DFT results

[r2SCAN+rVV10] hydroxylated monoclinic ZrO2(-111), with 4.5 bridging OH per nm², carrying the product of Mo(CO)6 → Mo(CO)5* + CO, reaction Mo(CO)5* + H2 → Mo(CO)4(H2)* + CO, 1.33 nm² cell: length of the new Mo-H bond in the product = 2.03 Å